{"compound": "KV₂Br₆", "space_group": "C2/m, No. 12", "method": "r²SCAN+U+rVV10", "current spin polarisation P [%]": 100}
{"compound": "Sr2MnO3Br", "space_group": "P4/nmm", "method": "r²SCAN+U+rVV10", "current spin polarisation P [%]": 100}
{"compound": "KSrF₄", "space_group": "I4₁/amd, No. 141", "method": "r2SCAN", "current spin polarisation P [%]": -100}
{"compound": "K₂U₂TiSe₆", "space_group": "C2/m, No. 12", "method": "r²SCAN+rVV10", "current spin polarisation P [%]": 100}